Computed values

At the HSE06@PBE level, Li2GeWO6 (R-3) (+3.6% biaxial strain in the (10-10) plane) shows a calculated direct band gap of 4.297 eV. At the PBEsol level, monoclinic Ag2CO3 (-2.4% uniaxial strain along [010], other dimensions held) (remark: doubtful) shows a reciprocal of the direction-averaged inverse hole effective mass of 1.041 mₑ. According to MACE-MPA-0 (machine-learned potential), AlInP2 (P-4m2) has an elastic tensor component C44 of 52.15 GPa. According to PBE, AuAg3 (P4/mmm) has a density of states within about 0.2 eV of the Fermi energy of 0.248 states/eV per atom. According to optB88-vdW, MoVTa (P3m1) has a volume of 15.8 A^3/atom. At the r2SCAN level, NiCoFeMn (Pmm2) (remark: not the ground state; doubtful: it includes the strain energy of another functional's geometry) shows a ΔHf of 0.12 eV per atom. According to r2SCAN, Sn7CrGe2O20 (C2/m) has a maximum spin magnetic moment on a single atom of 2.100 μB. At the PBE+D3(BJ) level, SnCuMg6 (Amm2) (+1% biaxial strain in the (001) plane) shows a density of states within about 0.2 eV of the Fermi energy of 0.360 states/eV per atom.